| Compound | Symmetry | Case | Method | Remark | Result |
|---|---|---|---|---|---|
| wurtzite BeO | - | La replacing Be | r2SCAN | this charge state isn't settled; may be far off, from a poor partition | QTAIM charge of the La atom with the defect in the 0 charge state 1.48 e; QTAIM charge of the La atom with the defect in the -1 charge state 1.59 e; QTAIM charge of the La atom with the defect in the -2 charge state 1.06 e; QTAIM charge of the La atom with the defect in the -3 charge state 1.02 e |
| 3R-MoS2 | R3m | La on Mo's site | r2SCAN+rVV10 | - | QTAIM charge of the La atom with the defect in the -2 charge state 1.54 e; QTAIM charge of the La atom with the defect in the -3 charge state 1.50 e |
| alpha-SnO | P4/nmm | La on Sn's site | r2SCAN+rVV10 | - | QTAIM charge of the La atom with the defect in the +1 charge state 2.01 e |
| (0001) LaF3 | - | top La atom (originally bonded to 9 F) carrying 1 Me2amd (the surface has 1 F fewer; Me2amd = N,N'-dimethylacetamidinate), 1.33 nm² supercell | r2SCAN+rVV10 | - | Bader partial charge on the lanthanum atom 2.36 e; total ligand charge from Bader analysis -0.66 e; outward displacement of the La atom 0.06 Å; shortest La–surface bond length 2.41 Å; remaining surface coordination of the La atom, ligands excluded 8 |
| Pb2ZrTiO6 | R3m | La on Pb's site, on the 3a site with 9 O neighbours at a mean 2.77 Å | r2SCAN | - | QTAIM charge of the La atom with the defect in the +1 charge state 2.20 e |
| 2H-MoSe2 | P63/mmc | La on Mo's site | r2SCAN+rVV10 | - | QTAIM charge of the La atom with the defect in the 0 charge state 1.52 e; QTAIM charge of the La atom with the defect in the -1 charge state 1.49 e; QTAIM charge of the La atom with the defect in the -2 charge state 1.46 e; QTAIM charge of the La atom with the defect in the -3 charge state 1.43 e |
| rutile MgF2 | - | La replacing Mg | r2SCAN | - | QTAIM charge of the La atom with the defect in the +1 charge state 2.37 e |
| La2O3(0001) (hexagonal, bare surface) | - | top La atom (originally bonded to 6 O) carrying 2 OCH3 (the surface has 2 H on its O atoms), 1.20 nm² supercell | r2SCAN+rVV10 | - | Bader partial charge on the lanthanum atom 2.13 e; total ligand charge from Bader analysis -1.50 e; outward displacement of the La atom 0.19 Å; shortest La–surface bond length 2.35 Å; remaining surface coordination of the La atom, ligands excluded 6 |